Computed values

| Crystal | Space group | System | Theory | Remark | Heat of formation [eV atom⁻¹] |
|---|---|---|---|---|---|
| BaSr$_3$Ca$_2$O$_6$ | C2/m | - | vdW-DF-cx | doubtful: it includes the strain energy of another functional's geometry | -2.9 |
| RbLi₂ScP₂ (rubidium lithium scandium phosphide) | P3̄m1, #164 | - | MACE-MPA-0 (machine-learned potential) | - | -0.8 |
| Pb$_3$GeTe$_8$ | P422 | - | PBEsol | - | -0.1 |
| MgVN$_2$ | R$\bar{3}$m | - | BLYP | - | -1.2 |
| HfVB$_4$ | Pmmm | 1/1 SL | TPSS | - | -0.9 |
| PtCuAl$_2$ | I$\bar{4}$m2 | - | r2SCAN | - | -0.6 |
| K3ScBr6 | C2/m | - | MACE-MPA-0+D3(BJ) (machine-learned potential) | - | -2.0 |
| BaAg$_2$Ga$_2$ | I4/mmm | - | r²SCAN-L | - | -0.3 |
| PdAuNiSn2 | P3m1 | - | BLYP | - | -0.1 |
| BaAu$_2$GaGe | I$\bar{4}$m2 | - | LDA+SOC | doubtful: it includes the strain energy of another functional's geometry | -0.6 |
| Ca$_2$Co$_3$Cu | R$\bar{3}$m | - | PBEsol | - | 0.1 |
| CaLu2Au3 | P4/mmm | - | PET-MAD-S 1.6 (machine-learned potential) | - | -0.9 |
| Na$_2$Li$_2$PtO$_4$ | C2/m | - | PBEsol | - | -1.4 |
| Hf6ScInN2 | Amm2 | - | r2SCAN | - | -0.8 |
| Ba$_2$AuBi | Fm$\bar{3}$m | - | GAM | - | -0.6 |
| Co$_6$N | P$\bar{3}$1m | - | MACE-MPA-0 (machine-learned potential) | - | 0.1 |
| WNi$_2$ | P6/mmm | - | HSE06 | - | 0.1 |
| Zr$_4$PdAg | Cmmm | - | AM05 | doubtful: it includes the strain energy of another functional's geometry | -0.3 |
| Zr3TaN4 | Pmm2 | - | PET-OMat-S (machine-learned potential) | - | -1.6 |
| Ca$_4$TeSF$_4$ | C2/m | - | PBEsol | - | -3.0 |
| ZrAuCuZn | F$\bar{4}$3m | - | HSE06 | - | -0.4 |
| Ni$_7$Ge | Fm$\bar{3}$m | - | MS-B86bl | - | -0.2 |
| KRb₃Sr₄Bi₃As | I4mm | - | rev-vdW-DF2 | doubtful: it includes the strain energy of another functional's geometry | -0.7 |
| Rh$_3$Sb | I4/mmm | - | PET-OMat-S (machine-learned potential) | - | -0.2 |